Simulation summary

Within r²SCAN, ZrTa(PO4)3 (R3c, #161) (T = 300 K) is found to have a κ_L,a of 1.7 W/(m K), a κ_lat (b axis) of 1.7 W/(m K) and a lattice part of the thermal conductivity along c of 1.3 W/(m K).
NASICON-type CdZr4(PO4)6 (T = 300 K) was studied in r²SCAN, where its lattice contribution to the thermal conductivity equals 1.5 W/(m K), its phonon thermal conductivity of the isotopically pure crystal equals 1.5 W/(m K) and its heat-capacity-weighted mean anharmonic linewidth relative to frequency (%) equals 3.2.
Within r²SCAN, ZnS2O7 (P-1, #2) (T = 300 K) is found to have a lattice contribution to the thermal conductivity of 2.0 W/(m K), a phonon thermal conductivity of the isotopically pure crystal of 2.0 W/(m K), a phonon thermal conductivity κ_ph in grains of size 100 nm of 1.7 W/(m K), a phonon thermal diffusivity of 0.98 mm²/s and a heat-capacity-weighted mean anharmonic linewidth relative to frequency (%) of 2.8.
Within r²SCAN, YBO2Se (Cmc21, #36) (T = 300 K) is found to have a lattice contribution to the thermal conductivity of 5.1 W/(m K), a phonon thermal conductivity of the isotopically pure crystal of 5.2 W/(m K), a phonon thermal conductivity κ_ph in grains of size 100 nm of 4.0 W/(m K), a phonon thermal diffusivity of 3.4 mm²/s and a heat-capacity-weighted mean anharmonic linewidth relative to frequency (%) of 1.9.
Within r²SCAN, BaSb2B2O7 (R32, #155) (T = 300 K) is found to have a lattice contribution to the thermal conductivity of 1.7 W/(m K), a phonon thermal conductivity of the isotopically pure crystal of 1.7 W/(m K), a phonon thermal conductivity κ_ph in grains of size 100 nm of 1.5 W/(m K), a phonon thermal diffusivity of 0.85 mm²/s and a heat-capacity-weighted mean anharmonic linewidth relative to frequency (%) of 3.7.
MgMoTeO6 (P21212, #18) (T = 300 K) was studied in r2SCAN+rVV10, where its κ_L,a equals 3.8 W/(m K), its κ_lat (b axis) equals 4.2 W/(m K) and its lattice part of the thermal conductivity along c equals 1.4 W/(m K).
SrTc2O8 (R-3, #148) (T = 300 K) was studied in r²SCAN, where its lattice contribution to the thermal conductivity equals 1.5 W/(m K), its phonon thermal conductivity κ_ph in grains of size 100 nm equals 1.3 W/(m K), its phonon thermal diffusivity equals 0.78 mm²/s and its heat-capacity-weighted mean anharmonic linewidth relative to frequency (%) equals 3.6.
Within r²SCAN, BaMg2FeH8 (P-3m1, #164) (T = 300 K) is found to have a lattice part of the thermal conductivity along c of 4.2 W/(m K).